crystal & space group & case & theory & remark & result \\
\hline
a-SiO$_{2}$ with OH coverage of 4.1 nm⁻² & - & F atom (bonded to Hf; one of 4 alike) of intact adsorbed HfF4, coverage 0.69 × 10¹⁴ cm⁻² & PBEsol ΔSCF on r2SCAN+rVV10 geometries & its lab check passed, but had no case like this; one small patch, and a learned potential made the glass; the surface is metastable, as it has a lower form & F 1s XPS peak position on a binding-energy scale zeroed at the adsorbate-free surface's vacuum level and calibrated with one measured line 690.56 eV \\
Ti$_{3}$SiC$_{2}$ & P6$_{3}$/mmc, hexagonal & copper diffusing by the vacancy mechanism, replacing silicon, with a silicon-site vacancy as its partner & PBEsol on r2SCAN geometries & not checked against measurements & E$_{b}$(solute–vacancy), with E$_{b}$ > 0 for attraction 0.01 eV \\
anatase TiO$_{2}$ supercell of 12 formula units with 2 Ti replaced by Dy and 1 O vacancy & - & lowest-energy config. found, stress σ = 0, s.g. P1, ideal anatase axes a ≤ b & r2SCAN+rVV10 & this method missed its lab check; the anatase cell is partly reconstructed & soft-mode frequency ω$_{s}$ in the a direction 192 cm⁻¹; soft-mode frequency (E ∥ b) 128 cm⁻¹; soft-mode frequency (E ∥ c) 304 cm⁻¹; relative contribution of the soft mode to the lattice dielectric constant along a 0.05; soft-mode fraction of the ionic dielectric constant along b 0.10; soft-mode fraction of the ionic dielectric constant along c 0.10 \\
Si(100)-(2×1), with one H on each dimer atom & - & Cl atom (in Cl3Si; bonded to Si; one of 3 alike) of the adsorbed product of the step Si-H* + SiCl4 → Si-SiCl3* + HCl, coverage 0.85 per nm² & HSE06 ΔSCF on r2SCAN+rVV10 geometries & not checked against measurements; the product may have lower forms & Cl 2p3/2 core-level shift with respect to Si-bound Cl in gaseous SiCl$_{4}$ -2.26 eV \\
adsorbate-free amorphous HfO$_{2}$ & - & reaction SiMe3(NMe2) → SiMe3* + NMe2* (SiMe3(NMe2) = (dimethylamino)trimethylsilane), lateral cell area: 1.19 nm² & r2SCAN+rVV10 & this method missed its lab check on barriers; a lower path may exist; one patch of a glass that a learned potential made & transition-state energy relative to the adsorbed state 0.79 eV; E$_{TS}$ − E(separated reactants) -1.01 eV \\
an O vacancy with added Cl near the interface of amorphous SiO2 on amorphous InGaZnO4 & - & 3.3 Å into the amorphous InGaZnO4 from interface 1 & HISS & one site in one model; shallow levels aren't counted; includes a wider rearrangement of the stack & charge state stable throughout the band gap of amorphous InGaZnO$_{4}$ 1 e \\
amorphous InGaZnO4 (cooled at 3 K/ps) & - & Zn atom (bonded to 4 O at 1.97 to 2.02 Å), defect-free, quenched sample 4 & LAK on r2SCAN geometries & such values missed their lab check; a learned potential made the glass & zinc-67 quadrupolar coupling C_Q 25.2 MHz \\
Al dopant on the Zn sublattice at the (10$\bar{1}$0)-plane 180° domain wall in wurtzite ZnO & - & zigzag inversion domain boundary (IDB*), charge state q = +1, one defect per 201 Å² of wall, planar wall motion & r2SCAN+rVV10 & not checked against measurements; uncorrected for its images' field, which can attract the wall & ΔE‡ of the domain-wall step through the defect, easier direction 2.744 eV; E$_{a}$ for the wall step through the defect, harder direction 2.906 eV; overall activation energy for the domain wall to cross the defect, easier direction 3.069 eV; ΔE$_{barrier}$ for the DW to pass the defect, overall, harder direction 3.070 eV \\
gas-phase reaction POF3 → PF2O + F & - & - & a collision-limit estimate on r2SCAN-D4//PBE0-D3(BJ) with Lindemann falloff & not checked against measurements & log10 of the upper limit to the rate constant in s⁻¹ at 300 °C in 100 Pa of N$_{2}$ -35.4 \\
P + Mo system (two neutral atoms in free space) & - & lowest electronic state found, head-on collision, vs. center-of-mass energy & scalar-relativistic PBE0 & not checked against measurements & minimum internuclear distance at a collision energy of 1 eV 1.683 Å; minimum internuclear distance at a collision energy of 3 eV 1.619 Å; minimum internuclear distance at a collision energy of 10 eV 1.474 Å; minimum internuclear distance at a collision energy of 30 eV 1.276 Å; minimum internuclear distance at a collision energy of 100 eV 1.016 Å; minimum internuclear distance at a collision energy of 300 eV 0.773 Å \\
SiO2 on Si3N4 & - & Si atom (bonded to 3 O at 1.65 to 1.67 Å and 1 Si at 2.63 Å; 1.4 Å from the defect's centre; 1.8 Å into the amorphous SiO2 from the interface) at an O vacancy (charge 0; 2.7 Å into the amorphous SiO2 from the interface) in a stack & DFT-HSE06 & one small model of the interface & Si IAO charge (ground state) 1.38 e \\
bare (0001) face of ruthenium & - & reaction [C4H9S]* + SiH3(NiPr2) → NiPr2* + [C4H9S]SiH3 (SiH3(NiPr2) = (diisopropylamino)silane) at a full inhibitor layer of butanethiol (bound by BuSH → C4H9S* + ½ H2; 5.7 per nm²), 1.57 nm² supercell, gas pressure 10 Pa & transition-state theory on r2SCAN+rVV10 & not checked against measurements; from a constrained structure, not a true saddle; the final products' energy is unknown; with estimated vibrations & base-10 logarithm of the per-site net rate in s⁻¹ at 150 °C, assuming no competing reactions -71.9; base-10 logarithm of the per-site net rate in s⁻¹ at 250 °C, assuming no competing reactions -58.4; base-10 logarithm of the per-site net rate in s⁻¹ at 350 °C, assuming no competing reactions -49.1 \\
amorphous Al$_{2}$O$_{3}$ with 7.2×10¹⁴ OH/cm² & - & reaction MoCl5 → MoCl4* + Cl* at a full inhibitor layer of pivalic acid (bound by tBuCOOH + OH* → C5H9O2* + H2O; 3.6 per nm²), less one molecule per cell,, lateral cell area: 1.11 nm² & rev-vdW-DF2//r2SCAN+rVV10 & not checked against measurements; from a constrained structure, not a true saddle; one patch of a glass that a learned potential made; the constraint may raise the top; the slab has a lower form & E$_{TS}$ − E(separated reactants) 0.07 eV; transition-state energy relative to the adsorbed state 0.78 eV; TS energy on the inhibited surface relative to that on the uninhibited surface, each at its best site 1.48 eV \\
gas-phase ion-pair formation e⁻ + SnMe(NH2)2 → SnMe(NH2)⁺ + NH2⁻ + e⁻ & - & - & ωB97M-V//ωB97X-D3(BJ) & not checked against measurements & thermochemical reaction threshold ΔE(0 K) 8.94 eV \\
ZB AlN containing 16.7% dysprosium (cation basis) & - & zero stress, one Al$_{40}$Dy$_{8}$N$_{48}$ special quasirandom structure (SQS) & DFT (LDA) & not checked against measurements & a lattice parameter 4.479 Å \\
rutile TiO$_{2}$/SnO$_{2}$ (100) superlattice & - & repeat unit of 3 + 3 cation layers, cell fully relaxed in P2, parent rutile coordinate system & DFT (LDA) & not checked against measurements; undoped rutile TiO2 comes out much too soft & average polar displacement of Ti along a 0.000 Å; avg. Ti polar shift ∥ b 0.000 Å; mean polar off-centring of titanium along the c axis 0.147 Å \\
bare (110) face of tungsten & - & reaction CF3C2H4SH → C3H4F3S* + H* (by C-H scission), lateral cell area: 1.13 nm² & optB88-vdW//r2SCAN+rVV10 & not checked against measurements & reaction energy with the products still adsorbed and the surface annealed, referenced to the separated reactants -2.05 eV \\
amorphous In-Ga-Zn-O (In:Ga:Zn = 2:1:3) & - & In atom (bonded to 5 O; to 6 O without the defect; 3.70 Å from the defect) at interstitial H (charge +1; as a hydroxyl; nearest metals Zn at 2.3 Å, Zn at 2.4 Å, Ga at 2.5 Å, In at 2.9 Å and In at 2.9 Å) & DFT-r2SCAN & such values missed their lab check, which had only other elements; a learned potential made the glass & ¹¹⁵In quadrupole coupling C_Q (eQV_zz/h) 232 MHz; EFG tensor asymmetry 0.74 \\
SiO$_{2}$-on-silicon system with (110) substrate orientation & - & O atom (bonded to 2 Si at 1.63 to 1.64 Å with an angle of 144°; 3.3 Å from the defect's centre; 0.9 Å into the amorphous SiO2 from the interface) at a Si dangling bond (backed by three Si, a centre of the Pb family) (charge +1; 1.0 Å into the Si from the interface) in a stack & r2SCAN ΔSCF on HSE06 geometries & atoms' shifts narrowly missed their lab check; one small model of the interface & O 1s XPS peak shift toward higher binding energy from the average position inside the amorphous SiO$_{2}$ before the defect is introduced -0.52 eV \\
TiRhSi & Pnma & r2SCAN structure, axes b < a < c & DFT-HSE06 & - & product of bulk resistivity and electron mean free path for current along a, with constant mean free path 22.4 ×10⁻¹⁶ Ω m²; (ρ₀λ)_b, constant mean free path 14.3 ×10⁻¹⁶ Ω m²; ρ₀λ product along c (constant mean free path approximation) 12.8 ×10⁻¹⁶ Ω m²; ρλ product (constant mean free path, from the direction-averaged conductivity) 15.6 ×10⁻¹⁶ Ω m² \\
extra Na atom in PSG with P:Si = 1:8 & - & q = +1, ensemble mean over amorphous models, lowest-energy site in each & DFT-r2SCAN & this method missed its lab check; the glass is a bond-switching model & distance between Na and the closest atom 2.21 Å \\
Si0.5Ge0.5(100)-(2×1), with one H on each dimer atom & - & etch step H2O2(g) → H2O (near the surface, with no covalent bond to it) + O (on the site's own Si and its neighbour Ge), with the surface's Si-Ge (the named bond) parted (the first reaction of H2O2 near the Si-Ge dimer bond of (*Ge)(*GeH)(*Si)SiH), at a site where one Si atom starts bonded to H at 1.49, Si at 2.36, Ge at 2.40, Ge at 2.45 Å, 1.22 nm² cell & RPBE//r2SCAN+rVV10 & not checked against measurements; one random arrangement of the alloy & pre-reaction adsorption energy, negative for a bound state 0.09 eV; reaction energy ΔE$_{r}$ from the isolated reactants to the product -3.95 eV \\
amorphous In-Ga-Zn-O (In:Ga:Zn = 1:1:4) & - & O atom (bonded to 1 Ga and 3 Zn; 3.20 Å from the defect) at an O vacancy holding two H (charge +2; as one H on metal and a hydroxyl; the missing O was bonded to 2 Ga and 1 Zn; nearest metals Ga at 1.8 Å, Zn at 1.9 Å, Ga at 2.0 Å, Ga at 3.2 Å and Ga at 3.4 Å) & LAK on r2SCAN geometries & such values missed their lab check; a learned potential made the glass & ¹⁷O C_Q -2.00 MHz \\
gaseous SiCl2(OH)2 & - & - & PBE0-D3(BJ) & - & μ 0.43 D; highest occupied molecular orbital (HOMO) energy -9.19 eV; computed HOMO-LUMO separation 8.59 eV; zero-point vibrational energy 85.0 kJ/mol; S°(298 K) 345 J/(mol K); wavenumber of the strongest IR-active mode in the harmonic approximation 594 cm⁻¹ \\